| Formula | Method | Remark | Result |
|---|---|---|---|
| SiOH adsorbed on Mo(110) | rev-vdW-DF2 | - | shortest bond from adsorbate Si to surface Mo 2.45 Å; O-H bond length within the adsorbate 0.97 Å; O-Si bond length within the adsorbate 1.66 Å |
| SiFI2(ads) on hex. MoSi2(10-11) (Si-term.) | rev-vdW-DF2 | an adsorbate has partly split | shortest bond from adsorbate Si to surface Mo 2.46 Å; shortest bond from adsorbate Si to surface Si 2.90 Å; shortest bond from adsorbate I to surface Si 2.69 Å; F-Si bond length within the adsorbate 1.64 Å; longest Si-I bond length within the adsorbate 2.95 Å |